Computed values

surface reaction CH$_{3}$CH(CH$_{3}$)OH* → CH$_{3}$CH(CH$_{2}$)OH* + H* over Ru(0001) at a Me-amd coverage of 3.1 per nm², 1.59 nm² cell, Me-amd: N,N'-dimethylacetamidinate by harmonic transition-state theory on RPBE//rev-vdW-DF2 (remark: the barrier may be too high, as the path starts above the reactants' lowest state; may be too fast, as any rise to the separated fragments isn't counted; the reactant is unbound in this method, so this means little) -> log10 of the forward rate constant in s⁻¹ (200 °C) -15.5, log10 of the forward rate constant in s⁻¹ (300 °C) -11.0, log10 of the forward rate constant in s⁻¹ (400 °C) -7.8
reaction Rh(cod)(Cp)* → Rh(cyclo[CH2CH2CHCHCH2CHCHCH])(Cp)* + H* on Rh(111) precovered with 7.6 O per nm², 1.57 nm² cell, cod: 1,5-cyclooctadiene by harmonic transition-state theory on r²SCAN+rVV10//rev-vdW-DF2 (remark: the same calculation in rev-vdW-DF2 missed its lab check on clean surfaces' barriers; the layer rearranges into a higher form than its reference, and a lower one may exist; the layer has a lower arrangement that the search missed; the search may have missed a lower arrangement of the layer; the slab's lower magnetic state isn't used; may be too fast, as any rise to the separated fragments isn't counted) -> log10 of the forward rate constant in s⁻¹ (200 °C) 4.9, log10 of the forward rate constant in s⁻¹ (300 °C) 6.5, log10 of the forward rate constant in s⁻¹ (400 °C) 7.6
the reaction IrCl(CO)3* → Ir(CO)3* + Cl* on Ir(111) precovered with 5.8 CH3 per nm², 1.03 nm² cell by harmonic transition-state theory on rev-vdW-DF2 (remark: this method missed its lab check on clean surfaces' barriers; an adsorbed state may be short-lived; no saddle, as the path falls straight to the products; may be too fast, as any rise to the separated fragments isn't counted) -> log10 of the forward rate constant in s⁻¹ (200 °C) 11.4, log10 of the forward rate constant in s⁻¹ (300 °C) 11.6, log10 of the forward rate constant in s⁻¹ (400 °C) 11.8